First-principles data

compound, symmetry, case, theory, result
ordered SnTaS₀.₅Se₃.₅, P3m1, -0.8% isotropic strain within the (0001) plane, rev-vdW-DF2, density of states within about 0.4 eV of the Fermi energy 0.359 states/eV per atom; energy difference ΔE with respect to the unstrained lattice 1.418 meV atom⁻¹; average in-plane stress (tensile positive) -1.194 GPa
Ni₄Zr₃Si₃Ge, Imm2, -, DFT-PBEsol, density of states within about 0.4 eV of the Fermi energy 0.410 states/eV per atom
ReW₃S₇Te, P3m1, -, rev-vdW-DF2, density of states within about 0.4 eV of the Fermi energy 0.343 states/eV per atom
strontium aluminum carbide (Sr₄Al₂C), I4₁/amd, in the Sr₄In₂C lattice, AM05, density of states within about 0.4 eV of the Fermi energy 0.913 states/eV per atom
ordered NbReS₂.₅Te₁.₅, P3m1, -1% isotropic strain within the (0001) plane, r2SCAN+D3(BJ), density of states within about 0.4 eV of the Fermi energy 0.719 states/eV per atom; energy difference ΔE with respect to the unstrained lattice 1.821 meV atom⁻¹; average in-plane stress (tensile positive) -1.328 GPa
titanium tantalum silicide (Ti₂Ta₃Si₄), P2₁/c, in the Hf₂Ta₃Si₄ lattice, hybrid DFT (HSE06), density of states within about 0.4 eV of the Fermi energy 0.334 states/eV per atom
intermetallic NbPtAg₃Pd, C2/m, -, DFT-PBEsol, density of states within about 0.4 eV of the Fermi energy 0.667 states/eV per atom; relative energy vs. Pm ordering 10.44 meV atom⁻¹
intermetallic LiNbCoAl, P4₂/mmc, -, MS0, density of states within about 0.4 eV of the Fermi energy 0.382 states/eV per atom; spin polarisation near the Fermi level -15.04 %; maximum atom-resolved spin moment 1.260 μ_B
ordered HfS₀.₂SeTe₀.₈, P3m1, -, DFT (r2SCAN), density of states within about 0.4 eV of the Fermi energy 0.201 states/eV per atom
MnAuLi, I4mm, spins parallel, DFT (r2SCAN), density of states within about 0.4 eV of the Fermi energy 0.328 states/eV per atom; spin polarisation near the Fermi level -17.97 %; maximum atom-resolved spin moment 4.063 μ_B
Pb₃SnZn₂Rh₈Fe₂, I4/mmm, under uniaxial strain of -0.8% in the [001] direction, DFT (r2SCAN), density of states within about 0.4 eV of the Fermi energy 0.506 states/eV per atom; spin polarisation near the Fermi level -43.47 %; maximum atom-resolved spin moment 3.417 μ_B; energy difference ΔE with respect to the unstrained lattice 0.414 meV atom⁻¹; uniaxial normal stress (compression negative) -0.787 GPa
intermetallic Sc₂CrNi₉, P4/mmm, -, PBEsol+SOC, density of states within about 0.4 eV of the Fermi energy 0.859 states/eV per atom; maximum atom-resolved spin moment 1.154 μ_B; largest absolute orbital contribution to an atom's magnetic moment 0.012 μ_B